We ran r2SCAN meta-GGA on a (001) slab of Ti3Sc2Si4 in P21/c and found that its work function is 3.67 eV.
We ran r²SCAN+rVV10 on a (211) slab of PaB4 in P4/mbm and found that its work function is 4.07 eV.
When a (212) slab of IrNi2V in P4/mmm (nonmagnetic calculation) is calculated with DFT (PBEsol), the work function is 4.76 eV.
When the (10-1) surface of In5Sn2Bi5 in C2/m is calculated with RPBE, the work function is 3.85 eV.
In the lab, Ti2O3 (R-3c) shows a work function of 3.9 eV (single crystal, (10-12) face, UHV cleaved). When the (013) surface of Th2S3-type Ti2O3 in Pnma is calculated with r2SCAN meta-GGA, the work function is 3.22 eV.
We ran RPBE on a (012) slab of RhNi3Si4 in P21/m (nonmagnetic calculation) and found that its work function is 4.52 eV.
When the (110) surface of B2 NiGa in Pm-3m (no spin) is calculated with DFT-LDA, the work function is 5.03 eV.
When a (001) slab of SnSbTe3 in P21/m is calculated with r²SCAN+rVV10, the work function is 4.98 eV.
When a (10-1) slab of Zr8C3O2 in C2/m is calculated with r2SCAN meta-GGA, the work function is 3.71 eV.
When the (10-10) surface of Y5Sb3 in P63/mcm is calculated with DFT (PBEsol), the work function is 3.76 eV.
We ran DFT (PBEsol) on a (210) slab of RuSb in Pnma and found that its work function is 4.75 eV.
We ran r2SCAN meta-GGA on a (10-14) slab of Ga5Sr6N in R-3c and found that its work function is 2.71 eV.
We ran r2SCAN meta-GGA on a (110) slab of Pd16B3 in C2/c and found that its work function is 4.78 eV.
We ran r2SCAN meta-GGA on a (103) slab of MoTaN2 in Pmmn and found that its work function is 3.80 eV.
We ran r2SCAN meta-GGA on a (101) slab of orthorhombic SnPd and found that its work function is 4.52 eV.
When a (0001) slab of Zr5BBi3 in P63/mcm is calculated with r2SCAN meta-GGA, the work function is 3.32 eV.
When a (0001) slab of La2SbCl2 in P-3m1 is calculated with r²SCAN+rVV10, the work function is 3.36 eV.
We ran r2SCAN meta-GGA on the (131) surface of DyPdCd2 in Cmcm and found that its work function is 3.71 eV.
We ran DFT (PBEsol) on a (010) slab of V2TiC2 in Immm and found that its work function is 4.10 eV.
When a (107) slab of Nb2Ta3 in I4/mmm is calculated with r²SCAN+rVV10, the work function is 4.45 eV.
We ran r2SCAN meta-GGA on the (211) surface of Nb6OsAl in Pm-3 and found that its work function is 4.00 eV.
When a (111) slab of Pd2Ge in I4/mmm is calculated with r2SCAN meta-GGA, the work function is 4.69 eV.
When a (10-11) slab of NiAs-type cobalt monoarsenide is calculated with r2SCAN meta-GGA, the work function is 4.77 eV.
We ran r2SCAN meta-GGA on a (112) slab of AlHf in Pnma and found that its work function is 4.02 eV.